Computed values

Crystal, Symmetry, Case, Functional, Result
orthorhombic Ag1 Ba1 Ga1 Zn2, Imm2, at p = 2 GPa, PBEsol, volume 21.1 Å³/atom
tetragonal Al2 La1 Mg6, P4/mmm, -, PET-OMat-S (machine-learned potential), bulk modulus 43 GPa